Calculated properties

H-passivated Si(100)-2×1 surface made up of H–Si–Si–H dimers, band of the umbrella of CH3 bonded to C (6 modes per cell) at the reacting site after the step Si-H* + Mo(NtBu)2(NMe2)2 → Si-Mo(NtBu)2(NMe2)* + HNMe2, slab model with a cell area of 1.2 nm² by DFT-PBEsol (remark: not checked against measurements; the product may have lower forms; rough, from few k-points) -> absolute IR intensity A per cell (E ∥ surface, both directions summed) 50 km/mol
amorphous In-Ga-O with In:Ga = 2:1, In atom (bonded to 6 O; 3.85 Å from the defect) at an O vacancy holding one H (charge +1; as H on metal; the missing O was bonded to 4 In; nearest metals In at 2.2 Å, In at 2.2 Å, In at 2.5 Å, In at 2.6 Å and Ga at 3.6 Å) by LAK on r2SCAN geometries (remark: such values missed their lab check, which had only other elements; a learned potential made the glass) -> ¹¹⁵In C_Q -95 MHz
aqueous [Sr(C2H5O7P2)(H2O)7]⁻, dodecahedral, singlet, ligand bound by 1 phosphoryl O, protonated at alcohol O and phosphoryl O; ligand, in any protonation state: 1-hydroxyethane-1,1-diphosphonate by B3LYP-D4/C-PCM with no outer waters -> Sr–O(phosphoryl) bond length 2.517 angstrom, shortest strontium–water bond length 2.604 angstrom, maximum Sr–O distance to coordinated water 2.847 angstrom
hexagonal GaN, Cd on the Ga site adjacent to Sn on the Ga site, minimum-energy configuration at every charge state by HSEsol (remark: not checked against measurements) -> E(1+/0) - E_VBM 0.06 eV, pressure dependence of the (+1/0) level above EV, d(ET − EV)/dP -4 meV/GPa, pressure coefficient of the (+1/0) transition level relative to the conduction band, as depth below the CBM 40 meV/GPa
a free-standing (-111) film of 6 cation layers cut from monoclinic (P21/c) Hf0.5Zr0.5O2, Hf and Zr in alternate planes, with 2 H2O taken up on each face per 44 Å² cell by LDA on r2SCAN+rVV10 geometries (remark: not checked against measurements) -> energy measured from the monoclinic (P21/c) bulk and a reservoir of free H2O at 0 K 26.3 meV per cation
amorphous SiO2 bearing F, in a rearranged configuration, one impact of a neutral 15 eV Ar atom, incident along the normal, aimed at a point 0.1 Å from the highest atom, which is F, on a line that passes 0.10 Å from F 0.8 Å above the top and 1.02 Å from Si 0.4 Å below the top, slab at 0 K, at the moment of the greatest force on the projectile by r2SCAN molecular dynamics (remark: the total energy wasn't well conserved; one trajectory, not a mean; a learned potential made the glass) -> E_kin of the projectile 5.92 eV
amorphous In2O3 (a-In2O3), In atom (bonded to 6 O at 2.11 to 2.35 Å) (the higher in coupling of 2 such), quenched structure 5, no defects by LAK on r2SCAN geometries (remark: such values missed their lab check, which had only other elements; a learned potential made the glass) -> ¹¹⁵In C_Q 199 MHz
Cl-capped Ge(111) (Cl:Ge = 1:1 in the top layer) carrying 21.7 adsorbed O per nm², removal of one surface atom as GeCl2(g), in-plane supercell area: 1.25 nm2 by r2SCAN+rVV10 (remark: not checked against measurements; a rebuilt layer, which a real surface needn't reach; an upper bound) -> E_removal (easiest site found, any ligands from the surface) 5.37 eV
Hf(HCl)(NH2)CpCl adsorbed on Hf/N-terminated HfN(100) by rev-vdW-DF2 (remark: some starts fell apart, so it may be short-lived) -> r_max(C–C), adsorbate-internal bonds 1.58 angstrom, longest Hf-Cl bond length in the adsorbate 3.11 angstrom, Cl–H bond length in the adsorbate 1.31 angstrom, Hf–N bond length in the adsorbate 2.20 angstrom
the reaction Rh(EtCp)(cod)* → Rh(cyclo[C(CHCH3)CHCHCHCH])(cod)* + H* on Rh(211) precovered with 7.9 NH per nm², 1.78 nm² cell, cod: 1,5-cyclooctadiene by optB88-vdW//rev-vdW-DF2 (remark: the same calculation in rev-vdW-DF2 missed its lab check on clean surfaces' barriers) -> barrier height from the adsorbed reactant to the transition state 0.84 eV
Si–Ge bond cleavage in Si(GeH3)(OH)2-GeH3 (a cluster model of SiGe) by HF2⁻ in aqueous solution, 6 additional explicit H₂O, etchant at 1 mol L⁻¹, associative reaction path by PBE0-D3(BJ)/SMD//B3LYP-D4 (remark: this method missed its lab check; the change with temperature is unreliable; ωB97M-V's barriers for Ge and SiGe are far above those from measured etch rates) -> log₁₀(k_TST/s⁻¹) per bond (80 °C, [etchant] = 1 M) 3.9
regular Si–Si bond with a single additional H atom, near the SiO2/unstrained Si0.25Ge0.75(001) interface, located in Si0.25Ge0.75, interface 2 at a distance of 0.7 Å by DFT-r2SCAN (remark: one site in one model; not checked against measurements) -> H binding energy at fixed charge state q = 0 (free-atom reference, positive = bound) 1.36 eV, energy cost of removing the bound H as a free atom with the Fermi energy at the valence band edge Ev of Si0.25Ge0.75 1.59 eV
4H-SiC(0001):OH, one OH group per outermost Si, reaction O-H* + Si2Cl6 → O-Si(SiCl3)Cl2* + HCl (first ligand exchange; SiCl3 = trichlorosilyl), computational cell spanning 0.98 nm^2 by HSE06-D3(BJ)//r2SCAN+rVV10 (remark: r2SCAN+rVV10 missed its lab check on barriers; on the hexagonally stacked one of this polytype's two terraces) -> forward barrier from the adsorbed state 1.75 eV, transition-state energy relative to the separated reactants 1.13 eV, ΔE‡_rev (adsorbed products → TS) 1.63 eV, overall barrier height including desorption, max(Ej − Ei) over all states i and later states j 1.75 eV
second transition state in the aqueous cleavage of the Si-O bond of Si(OH)3-OH by water (helped by ethylenediamine), 3 further explicit waters, etchant at 1 mol/L, associative path; at this point: Si-O breaks and 2 H transfers by B3LYP-D4/C-PCM -> internuclear distance of the scissile Si–O bond to the leaving group 2.178 angstrom, magnitude of the unstable-mode frequency 784 cm⁻¹
fluorinated (111) surface of cubic bixbyite Y2O3 with 3.1 bridging F atoms per nm², F atom (in C5HF6O2; bonded to C; 1.6 Å above the adsorbate-free surface's top heavy atom; one of 2 alike) of reacted hexafluoroacetylacetone (enol) (split into C5HF6O2 (on Y) and H (on O)), adsorbate coverage of 0.52 per nm² by r2SCAN ΔSCF on r2SCAN+rVV10 geometries (remark: not checked against measurements; other products may be lower) -> core-level F 1s binding-energy shift (relative to F bonded to C in gaseous Hhfac, F-C 1.35 Å) -0.83 eV, initial-state part of the F 1s shift (relative to F bonded to C in gaseous Hhfac, F-C 1.35 Å) 0.16 eV, final-state (screening) part of the F 1s shift (relative to F bonded to C in gaseous Hhfac, F-C 1.35 Å) -0.99 eV
alpha-Al2O3 in R-3c, #167, Hf on the Al site, charge state +1 by r2SCAN + T-matrix (remark: not checked against measurements; the defect's scattering is probably a little low; a charged defect's resonance can depend on the cell's size) -> lowest phonon resonance frequency (sharp or broad resonance) in the scattering phase shifts 3.5 THz
amorphous In-Zn-O with In:Zn = 1:2, O atom (bonded to 1 In and 3 Zn; 3.59 Å from the defect) at an O vacancy (charge +2; the missing O was bonded to 1 In and 3 Zn; nearest metals Zn at 1.8 Å, In at 2.5 Å, Zn at 2.5 Å, Zn at 2.6 Å and In at 3.3 Å) by DFT-r2SCAN (remark: such values missed their lab check; a learned potential made the glass; includes a lasting rearrangement of the glass) -> C_Q(¹⁷O) 1.88 MHz, EFG tensor asymmetry 0.89
reaction Ir(acac)(CO)2* → Ir(acac)(CO)* + CO* on Ir(211) precovered with 7.7 CO per nm², 1.82 nm² cell, acac: acetylacetonate by rev-vdW-DF2 (remark: this method missed its lab check on clean surfaces' barriers) -> transition-state energy referenced to the vapor-phase reactant -1.92 eV, change in apparent activation energy relative to the clean surface, both measured from the gas phase 2.42 eV
intermediate in the aqueous oxidation of the Si-Si bond of Si(OH)2-Si on an edge of a ten-atom cage cut from silicon and capped with H, as on a (100) face (a cluster model of silicon) by H2O2 with HF, 3 further explicit waters, etchant at 1 mol/L, its parts already together, multistep oxidation; at this point: adduct by ωB97M-V/SMD//B3LYP-D4 -> WBI of the Si–Si bond to the leaving group 0.85, intrinsic atomic orbital (IAO) charge on the Si center 1.13 e, net atomic charge of the leaving Si from IAO population analysis -0.04 e
Ni(CH2CHCH2)Cp adsorbed on Si-terminated NiSi2(111) precovered with 5.2 H per nm², periodic surface cell of 1.15 square nanometres by optB88-vdW//rev-vdW-DF2 (remark: the same calculation in rev-vdW-DF2 missed its lab check on clean surfaces) -> ΔEf (ref. gaseous Ni(C3H5)(C5H5)) -1.67 eV, E_ads − E_ads(clean surface), positive if weaker 0.17 eV
cubic Dy2O3, Se on the O site by DFT-HSE06 (remark: a further charge may be stable; the carriers may be the host's own; a charge may not be stable) -> upper limit of the stable charge-state range 6 e
o-HfO2 in Pca21, #29, F on the O site adjacent to F on the O site, charge +1, spin 1/2, on the O site with 3 Hf at a mean 2.10 Å and the O site with 3 Hf at a mean 2.10 Å, about C1 symmetry, nucleus: Hf with 7 O at 2.05 to 2.23 Å, 3.34 Å from the atom with the most spin by DD-PBE0 on HSE06 geometries (remark: hardly checked against measurements for such a metal; this charge is never the stable one; the electron may be partly the host's own; the orbital term is left out, and may be large; the isotropic part lacks core polarization) -> A_iso(¹⁷⁷Hf) 35.8 MHz, ¹⁷⁷Hf anisotropic hyperfine parameter b (A∥ = a + 2b) -0.96 MHz
amorphous InGaZnO_x (In/Ga/Zn molar ratio 3/1/1), O atom (bonded to 3 In and 1 Ga; 3.13 Å from the defect) at interstitial H (charge +1; as a hydroxyl; nearest metals Zn at 2.4 Å, In at 2.6 Å, In at 2.7 Å, In at 2.8 Å and In at 3.4 Å) by DFT-r2SCAN (remark: not checked against measurements; a learned potential made the glass; without the cell's charged background, about 0.2 eV higher per unit of positive charge; with the core hole its sign may differ) -> initial-state chemical shift of the O 1s binding energy from its mean in the defect-free film 0.29 eV, change in the atom's initial-state O 1s binding energy on introducing the defect 0.08 eV
Sc- and H-doped o-ZrO2 (Pca2₁), Sc on 6.25% of cation sites and H on 3.12% of anion sites, cell and ions relaxed to zero stress, single Zr30Sc2O62H2 SQS cell by r2SCAN+rVV10 -> average clamped static dielectric constant 24.4, static k value along the long a-axis at fixed strain 20.8, κ along b (static, fixed strain) 25.6, static k value along the polar c axis at fixed strain 26.7